Calculated properties

Q: What does DFT (PBEsol) give for PdSeS in P2₁/c, No. 14?
A: The cell parameter along the b axis is 5.639 Å, the length of lattice vector c is 5.743 Å, the density ρ is 6.192 g/cm3, the avg. NN distance rNN is 2.289 Å, the β (conventional cell) is 91.54 ° and the average distance between Pd and its 4 nearest neighbours is 2.404 Å.